With r2SCAN, we obtain for Ga substituting for Co (next to 4 Co, 4 Pd and 4 Pt) in Co4Pt3Pd (P4/mmm) (12.5% Ga) an electronic density of states near the Fermi level (within about 0.4 eV) of 0.742 states/eV per atom, a spin polarization near the Fermi level of -60.78 %, a net μ_spin per cell of 16.75 Bohr magnetons and a largest on-site spin moment of 2.188 Bohr magnetons.
With PBEsol, we obtain for a 2D form of Bi₂SbGaTe₆ a CBM depth below vacuum of 4.9 eV.
Calculations on a (110) film of Ru2Co2NiSi10 (about 9 Å thick (on the ordered crystal's own axes), with V for the outermost Co) with vdW-DF yield a work function φ of 3.9 eV.
With PET-MAD-S 1.6 (machine-learned potential), we obtain for La₂GaAlSi₄ (Amm2, No. 38) a Hill-averaged shear modulus GH of 45.99 GPa, a Young's modulus (Voigt–Reuss–Hill average) of 111.4 GPa, a largest normal-mode wavenumber at the simulation cell's Brillouin-zone center of 344.6 cm-1, an alloy formation enthalpy from the Amm2 parent compounds La₂GaAl₅ and La₂GaSi₅ of -24.39 meV per atom, a Poisson's ratio (Voigt–Reuss–Hill average) of 0.211 and an isotropic aggregate VP of 5.000 km s⁻¹.
Calculations on Sc₂PdCuAl₄ (Amm2, No. 38) with PBEsol yield a lowest zone-center optical phonon frequency (negative if imaginary) of 126.7 cm-1.
Calculations on P_S (6-fold site) in Nb₃S₄ (P6₃/m, No. 176) (on 1 of 16 sublattice sites) with PBEsol yield a ΔE_sub of 0.5 eV.
Calculations on Sr_Lu in scheelite-type LuVO₄ (I4₁/a, No. 88) (on 1 of 4 sublattice sites) with PBEsol yield a net μ_spin per cell of 0.978 Bohr magnetons and a largest on-site spin moment of 0.107 Bohr magnetons.
Calculations on HfZrO (P2/m) with r2SCAN yield an incompressibility of 174 GPa.
With PBEsol, we obtain for Ti_V (site 3 of 3) in HfV₃In₂C₂ (P3m1, No. 156) (on 1 of 12 sublattice sites) a ΔE_sub of -0.8 eV.
With HSE06, we obtain for TaMo₂N₃ (P3̄1m, No. 162) (remark: doubtful: it includes the strain energy of another functional's geometry) a heat of formation of -0.6 eV atom⁻¹.
Calculations on CaPd2GaGe (P4/nmm) with vdW-DF-cx yield a theoretical E_gap of 0.0 eV.
Calculations on As_In in delafossite AgInO₂ (R3̄m, No. 166) (on 1 of 7 sublattice sites) with PET-OMat-S (machine-learned potential) yield a ΔE_sub of 1.9 eV.